When C<sub>14</sub>H<sub>13</sub>BrO<sub>3</sub> (space group P-1) is calculated with r2SCAN + spin-orbit coupling, the valence spin splitting is 0.00 meV, the valence spin splitting coefficient α is 0.00 eV Å, the conduction spin splitting is 0.00 meV and the conduction spin splitting coefficient α is 0.00 eV Å. When KHC<sub>4</sub>O<sub>4</sub>Cl<sub>2</sub> (space group P1) is calculated with r2SCAN + spin-orbit coupling, the valence spin splitting is 0.00 meV and the conduction spin splitting is 0.00 meV. When C15H9BF2O3 (space group P-1) is calculated with r2SCAN + spin-orbit coupling, the valence spin splitting is 0.00 meV, the valence spin splitting coefficient α is 0.00 eV Å, the conduction spin splitting is 0.00 meV and the conduction spin splitting coefficient α is 0.00 eV Å. When GaAlTeO<sub>6</sub> (space group P4<sub>2</sub>nm) is calculated with r2SCAN + spin-orbit coupling, the valence spin splitting is 0.00 meV and the conduction spin splitting is 0.00 meV.